PBEsol at r²SCAN's lattice gives a defect pair of a Ta atom occupying a Hf lattice site and interstitial H in ferroelectric orthorhombic HfO2 (charge state -2, C1 symmetry) a bond length H-Ta (at the defect) of 1.791 Å.